Simulation summary

formula	system	method	result
gaseous BHBr2	-	PBE0-D3(BJ)	d_B-H (central atom-ligand bond) 1.185 Å; d_B-Br (central atom-ligand bond) 1.888 Å; IAO atomic charge at the B centre -0.07 e; Bader charge of the central B atom 1.79 e
gaseous BH(NEtMe)⁺	singlet, cation of: (ethylmethylamido)hydridoboron	ωB97X-D3(BJ)	center-to-ligand B-H separation 1.175 Å; B–N separation 1.310 Å; H–B–N angle 178 degrees
gaseous BH2(NHtBu)	-	PBE0-D3(BJ)	d_B-H (central atom-ligand bond) 1.194 Å; d_B-N (central atom-ligand bond) 1.384 Å; IAO atomic charge at the B centre -0.04 e; Bader charge of the central B atom 1.98 e
gaseous BH2(OMe)	name: methoxyborane	ωB97X-D3(BJ)	center-to-ligand B-H separation 1.204 Å; B–O separation 1.345 Å; H–B–H interatomic angle 123 degrees; smallest ∠(H–B–O) 117 degrees; max. bond angle H-B-O 120 degrees